DFT results

| Compound | Space group | System | Theory | Result |
|---|---|---|---|---|
| BeCdSe₂ | Pna2₁ | - | DFT-PBEsol | mean high-frequency relative permittivity 6.899; long-wavelength index of refraction (isotropic average) 2.627 |
| cubic indium nitride | - | biaxially strained by -0.8% in the (001) plane | DFT-PBEsol | lowest zone-center optical phonon frequency (negative if imaginary) 452.0 cm^-1 |